Computed values

Q: What does DFT-PBEsol give for a (1 0 0) slab of Co$_{2}$GeSi (P2$_{1}$) (17.9 Å slab)?
A: The surface energy is 1.77 J/m2.

Task: estimate the DFT-PBE result for Sr2HfTiO6 (P4/mmm) (remark: doubtful: it includes the strain energy of another functional's geometry).
Answer: energy of formation -3.25 eV/atom

Q: What does DFT-PBE give for a film, in (001) orientation, of AuSn$_{4}$ (around 10 Å in thickness)?
A: The density of states within about 0.2 eV of the Fermi level is 0.475 states/eV per atom.

Q: What does DFT-PBEsol give for a (1 1 0) slab of Heusler VMn$_{2}$Al (Fm-3m) (8.1 Å slab) (remark: doubtful)?
A: The mean distance to the nearest neighbour is 2.426 Å, the distance between the film's outermost nuclei is 6.444 Å and the shortest distance between two atoms is 2.350 Å.